First-principles data

CdMoHf<sub>2</sub> (P4/mmm), on the lattice of Hf2MoIn by PBEsol -> elastic constant C13 93.65 GPa, elastic constant C33 140.2 GPa, elastic constant C44 46.23 GPa, Poisson's ratio (Hill average) 0.327, longitudinal speed of sound in a polycrystal 3.926 km/s, transverse speed of sound in a polycrystal 1.989 km/s
ordered BiIn<sub>0.5</sub>Ga<sub>0.5</sub>CO (P3m1), on the lattice of Y2InGaC2O2 by PBEsol -> elastic constant C13 158.4 GPa, elastic constant C33 266.9 GPa, elastic constant C44 22.19 GPa, Poisson's ratio (Hill average) 0.407, longitudinal speed of sound in a polycrystal 4.999 km/s, transverse speed of sound in a polycrystal 1.977 km/s
1T-HfS<sub>2</sub> (P-3m1) by rev-vdW-DF2 -> elastic constant C13 8.56 GPa, elastic constant C33 40.57 GPa, elastic constant C44 11.47 GPa, Poisson's ratio (Hill average) 0.213
SnCdO<sub>3</sub> (R-3c) by PBEsol -> elastic constant C13 111.0 GPa, elastic constant C33 213.3 GPa, elastic constant C44 64.47 GPa, median energy of the optical transitions 7.247 eV, Poisson's ratio (Hill average) 0.323, longitudinal speed of sound in a polycrystal 5.914 km/s; vs measured: SnCdO3 (perovskite structure, Pnma): longitudinal speed of sound = 6.33 km/s (polycrystal)